DFT results

When ZrTa2PdZn2 (I4mm) is calculated with r²SCAN+D3(BJ)-ATM (remark: doubtful: the cell and its end members may not have kept one structure), the energy relative to the composition-weighted average of Zr3PdZn2 and Ta3PdZn2 in their P4/mmm forms is 23.31 meV per atom.